Task: estimate the GGA-PBE result for Hf3NbN4 (R-3m) (-3% biaxial strain in the (0001) plane).
Answer: strain component in the direction normal to (0001) 2.920 %

Q: What does PBE+D3(BJ) give for W2Mo2S3Se5 (P3m1)?
A: The lattice constant a is 3.229 Å, the lattice parameter c is 25.02 Å, the density is 7.724 g/cc, the avg. NN distance r_NN is 2.468 Å, the shortest center-to-vertex distance in the W coordination polyhedron is 2.415 Å and the d_max from W to its first coordination shell is 2.533 Å.

Task: estimate the PBE+D3(BJ) result for CdSnMgO₃ (P4mm, #99) (under 4 GPa) (remark: doubtful).
Answer: electron effective mass 0.43 m_e

Q: What does PET-OMAD-S (machine-learned potential) give for InGaBAs3 (P3m1) (remark: without LO-TO splitting)?
A: The highest Γ-point phonon frequency is 607 cm^-1.

Task: estimate the GGA-PBE result for NaBiO₂ (R-3m, #166).
Answer: electron effective mass 0.34 m_e

Task: estimate the GGA-PBEsol result for RhCd₂ (P4/mmm, #123).
Answer: mean atomic volume 20 Å³/atom

Q: What does SCAN give for SrCaTi₂O₆ (P4/mmm, #123) (remark: doubtful: it includes the strain energy of another functional's geometry)?
A: The formation energy is -3.5 eV atom⁻¹.

Q: What does GGA-PBEsol give for Zr₃Cu₄Ge₂ (P-62m, #189) (ε_[1-100] = -1%, uniaxial)?
A: The mean atomic volume is 15 Å³/atom.